DFT results

[r²SCAN with HSE06 band edges] ordered In0.5Al0.5P [P-4m2, No. 115], substitutional Pd impurity at the Al site (Pd_Al) (remark: such peaks were too low in GaN): luminescence peak if a centre of charge 0 captures an electron radiatively = 1.18 eV
[r²SCAN+rVV10 with HSE06 band edges] Mg3CdTe4 [P-43m], Sn on Te's site, an ordered alloy (remark: such peaks were too low in GaN): luminescence peak if a centre of charge +2 captures an electron radiatively = 0.76 eV
[r²SCAN with HSE06 band edges] CaF2 [Fm-3m, No. 225], Pt in an interstitial position (Pt_i) (remark: a lower state may be missing; such peaks were too low in GaN): luminescence peak if a centre of charge +1 captures an electron radiatively = 2.35 eV
[r²SCAN with HSE06 band edges] YAG (Al5O12Y3) [Ia-3d, No. 230], Ag in an interstitial position (Ag_i) (remark: a lower state may be missing; such peaks were too low in GaN): luminescence peak if a centre of charge +2 captures an electron radiatively = 3.63 eV